Calculated properties

rVV10 run on TaRbSBr4 [C2], neutral Br monovacancy (3-fold site), pure-element reservoirs, 28-atom supercell finished: formation energy = 2.91 eV